DFT results

formula, system, method, remark, Arrhenius desorption activation energy of the intact molecule at 250 °C [eV], log10(k_des/s⁻¹) for molecular desorption at 150 °C, log10(k_des/s⁻¹) for molecular desorption at 250 °C, log10(k_des/s⁻¹) for molecular desorption at 350 °C
"methylated amorphous SiO2 (a model of SiOCH), with 2.8 Si-CH3 and 1.4 OH per nm²", "(1,3-cyclohexadiene)(p-cymene)ruthenium adsorbed on a full inhibitor layer of acetic acid (bound by AcOH + OH* → C2H3O2* + H2O; 0.7 per nm²), 1.45 nm² cell", transition-state theory on optB88-vdW//r2SCAN+rVV10, not checked against measurements; one patch of a glass that a learned potential made; the slab may have a lower form; with estimated vibrations, 0.95, 7.6, 9.8, 11.3